First-principles data

bare Ru(0001), reaction CF3C2H4SH → C3H4F3S* + H* (by S-H scission), 1.01 nm² cell; RPBE//r2SCAN+rVV10 (remark: not checked against measurements); reaction energy with the products still adsorbed, referenced to the separated reactants: -1.89 eV
decomposition of surface-bound MoO(OH)Br2 to surface-bound MoO2Br2 and hydrogen adatom on Mo(321); RPBE//rev-vdW-DF2 (remark: this method puts whole depositions too far uphill); surface reaction energy ΔE, each adsorbate in its own cell: -1.01 eV
amorphous SiO2 with 4.1 OH per nm², reaction [C4H10O3P]* + Mo(PhEt)2 → [C4H10O3P]Mo(PhEt)* + PhEt (Mo(PhEt)2 = bis(ethylbenzene)molybdenum) at a full inhibitor layer of butylphosphonic acid (bound by BuPO3H2 + OH* → PC4H10O3* + H2O; 3.4 per nm²), less one molecule per cell,, 1.45 nm² cell; r2SCAN+rVV10 (remark: not checked against measurements; one patch of a glass that a learned potential made; the slab has a lower form); overall reaction energy, separated reactants to separated products: 2.52 eV
decomposition of surface-bound CHCHCHCCHC to surface-bound CCHCHCCHC and hydrogen adatom on Rh(111); rev-vdW-DF2 (remark: not checked against measurements); surface reaction energy ΔE, each adsorbate in its own cell: -0.27 eV
amorphous Al2O3 with 7.2 OH per nm², reaction [C3H7O]* + MoCl5 → Cl* + [C3H7O]MoCl4 at a full inhibitor layer of isopropanol (bound by iPrOH + OH* → C3H7O* + H2O; 3.6 per nm²), less one molecule per cell,, 1.11 nm² cell; r2SCAN+rVV10 (remark: not checked against measurements; one patch of a glass that a learned potential made; the slab has a lower form); reaction energy with the products still adsorbed, referenced to the separated reactants: -1.58 eV; overall reaction energy, separated reactants to separated products: -0.63 eV
CH3N(CH2)CH2C(CH2)O* dissociation into CH2C(CH2)O* and CH3NCH2* on Cu(111); rev-vdW-DF2 (remark: not checked against measurements); surface reaction energy ΔE, each adsorbate in its own cell: 0.05 eV